DFT results

r²SCAN gives Cr at the coincidence interface of Cu(111) with Ti-terminated TiN(111) (one solute atom per 0.66 nm², matched at 4:3 surface cells, rotated by 30°, TiN strained by -2.4% and -2.4%) (remark: not checked against measurements; an idealized interface, with no sites tried inside the TiN; the conductor would break within itself first) a free-surface segregation energy of a solute from a substitutional site in bulk Cu to the TiN fracture surface (negative if bound) of -0.08 eV.